Simulation summary

Calculations on PtPd2Yb in P4/mmm, #123 (+1.6% biaxial strain in (001), no Poisson relaxation) with r²SCAN+D3(BJ)-ATM yield a mean Fermi velocity of 0.685 10⁵ m/s, an energy relative to the unstrained cell of 8.605 meV/atom and a mean in-plane stress, positive in tension of 4.892 GPa.
With DFT-PBEsol, we obtain for In4CuAu2 in R-3m, #166 (remark: without LO-TO splitting) a highest zone-center phonon of 216 cm-1.
With PET-OMAD-S (machine-learned potential), we obtain for InAlZnS2Te2 in C2, #5 a volume of 26.8 Å³/atom.
With DFT-PBEsol, we obtain for MoNiF6 in R-3, #148 a formation energy of -2.13 eV/atom.
Calculations on Ni5Cu in P-6m2 (-1.5% biaxial strain in the (0001) plane) with MEAM (force field) yield an energy relative to the unstrained cell of 6.727 meV/atom and a mean in-plane stress, positive in tension of -6.774 GPa.
With r²SCAN+SOC, we obtain for GaRuCr in P3m1, #156 a density of states within about 0.2 eV of the Fermi level of 0.545 states/eV per atom, a largest spin moment on one atom of 3.242 μB and a largest orbital moment on one atom, in size of 0.019 μB.
Calculations on AgAuZr in I4mm, #107 with DFT (r2SCAN) (remark: doubtful: the cell is unstable against strain in DFT) yield an elastic constant C11 of 147.4 GPa, an elastic constant C12 of 153.9 GPa, an elastic constant C13 of 106.4 GPa, an elastic constant C33 of 231.1 GPa and an elastic constant C44 of 57.07 GPa.
Calculations on Sr5SSe4 in Immm, #71 (same cell size and shape as Ba5SSe4) with N12-SX yield a calculated band gap of 3.31 eV.
With GFN1-xTB (tight binding), we obtain for SnSi2 in Pmna, #53 (uniaxial [010] strain of +3%) an energy relative to the unstrained cell of 5.182 meV/atom and a uniaxial stress, positive in tension of 1.838 GPa.
Calculations on Al3GaTi2 in R-3m, #166 with PET-MAD-S 1.6 (machine-learned potential) (remark: without LO-TO splitting) yield a highest zone-center phonon of 554 cm-1.
Calculations on CaGeF6 in P-31c, #163 with BEEF-vdW yield an electron effective mass of 0.71 m_e.
Calculations on Co2Si in Fm-3m, #225 with MACE-MPA-0 (machine-learned potential) yield a formation energy of -0.22 eV/atom. As measured, Co2Si (Pnma) has a formation enthalpy of -27.6 kcal/mol (298 K, listed as formation energy).